DFT results

a Si dangling bond (backed by two O and one Si) near the interface of SiO2 on Si(111), 1.4 Å into the amorphous SiO2 from interface 1, total charge 0, reaction: Si-H + HF → Si-F + H2
functional: r²SCAN+rVV10
remark: one path at one site in one model; the products have a lower arrangement; not checked against measurements
energy of the reaction end point, taking the isolated charge-neutral passivated site plus HF(g) as zero: -1.25 eV